Computed values

Q: What does rev-vdW-DF2//r2SCAN+rVV10 give for the reaction [C2H3O2]* + Mo(C6H6)2 → [C2H3O2]Mo(C6H6)* + C6H6 at a full inhibitor layer of acetic acid (bound by AcOH → C2H3O2* + ½ H2; 7.4 per nm²), less one molecule per cell, on clean (110) surface of tungsten (in-plane cell area 1.48 nm²) (remark: not checked against measurements; a lower path may exist; a structure isn't fully relaxed; from a constrained structure, not a true saddle; the top may be a constrained point on the way into the layer; the true top may be higher)?
A: The transition-state level, with the zero of energy at the separated reactants is 2.98 eV.